DFT results

* non-crystalline Si3N4 functionalized with NH2 at 4.3 groups/nm² and NH at 4.3 groups/nm², surface Si atom (bonded to 3 N, and to N of the adsorbate; 1.3 Å below the adsorbate-free surface's top heavy atom) beside intact adsorbed Ti(NMe2)4, adsorption density 0.86 nm⁻²: r2SCAN on r2SCAN+rVV10 geometries (remark: one small patch, and a learned potential made the glass; the surface is metastable, as it has a lower form; partly dissociated, with a bond stretched by over 18%; a bond of the surface opens) Bader charge of Si (ground state) 3.05 e, Bader charge of Si (with the core hole, counting its charge) 2.94 e
* gas-phase dissociative electron attachment e⁻ + WO2H(OiPr) → WO2H⁻ + OiPr: B2GP-PLYP-D3(BJ)//ωB97X-D3(BJ) (remark: not checked against measurements; a ground state's spin is unsure) thermochemical threshold energy at 0 K 3.35 eV